Computed values

Crystal & Space group & Method & Result \\
\hline
Ag$_{2}$CuGeS$_{4}$ & I-4, no. 82 & r²SCAN & calculated density 4.803 g/cm3; average nearest-neighbour interatomic distance 2.315 Å; lattice parameter a 5.635 Å; lattice constant c 10.45 Å; avg. NN distance at the Ge site (4 neighbors) 2.240 Å \\
Mg3HgTe4 & R3m & r²SCAN & calculated density 4.756 g/cm3; average nearest-neighbour interatomic distance 2.806 Å; lattice parameter a 4.599 Å; lattice constant c 44.83 Å; avg. NN distance at the Mg site (4 neighbors) 2.803 Å \\
NaCaCdAs & F-43m, no. 216 & HSE06 & calculated density 4.228 g/cm3; average nearest-neighbour interatomic distance 3.173 Å; lattice parameter a 7.327 Å; avg. NN distance at the As site (8 neighbors) 3.173 Å \\
CuSnBiTe & R3m, no. 160 & r²SCAN & calculated density 6.854 g/cm3; average nearest-neighbour interatomic distance 2.693 Å; lattice parameter a 4.454 Å; lattice constant c 21.94 Å; average distance from the Bi site to its first coordination shell 2.769 Å \\